- a C dangling bond (backed by three C, a C on a Si site of the top layer) with added OH near the interface of SiO2 on the polar faces of 4H-SiC (model 4), 1.1 Å into the 4H-SiC from interface 1, the Si face, (0001), of 4H-SiC against SiO2: r2SCAN meta-GGA (remark: one site in one model; shallow levels aren't counted; a lower structure may be missing) stable charge state q for all Fermi levels in the 4H-SiC gap 0.00 e